DFT results

Crystal, Space group, Case, Theory, Remark, (-3/-4) transition level above the valence band [eV], (-3/-4) transition level below the conduction band [eV]
monoclinic HfO2, "P21/c, No. 14", substitutional W on the Hf site (W_Hf), r2SCAN with HSE06 band edges, "spin-orbit coupling matters here, and is left out; less sure for a partly filled d or f shell; a charge may not be stable; the host's gap may be too narrow", 5.46, 0.23